Calculated properties

Formula  Case  Theory  Shortest centre–ligand S–O bond distance [Å]  Longest center-to-ligand S–O distance [Å]  ∠O–S–O [°]
gaseous SO(OH)⁺  singlet, cation of: hydroxooxosulfur  ωB97X-D3(BJ)  1.405  1.521  115
gaseous S(OH)(OEt)  name: ethoxo(hydroxo)sulfur  ωB97X-D3(BJ)  1.623  1.643  103